DFT results

Calculations on the initial uptake of (2,4-dimethylpentadienyl)(ethylcyclopentadienyl)ruthenium after the inhibitor trimethoxy(propyl)silane (100 Pa; a layer with a one-molecule gap in each cell wherever it stays) on clean Ru(0001) vs. methylated amorphous SiO$_{2}$ as a proxy for SiOCH, with Si-CH$_{3}$ and OH densities of 2.8 and 1.4 nm⁻² (precursor at 10 Pa) with transition-state theory on r²SCAN+rVV10 (no better than guessing on published processes) (remark: this method missed its lab check on sticking probabilities; first steps on ideal surfaces, not a film's selectivity; one patch of a glass that a learned potential made; the limits are for a further step that takes 1 s or no time; the slab may have a lower form; this approach missed its lab check on selectivity; uptake on SiOCH may be too low) yield a lower bound on the base-10 logarithm of the uptake rate on Ru(0001) relative to SiOCH at 150 °C of 11.2 and a maximum log10 ratio of uptake rates, Ru(0001) over SiOCH, at 150 °C (upper bound) of 12.7.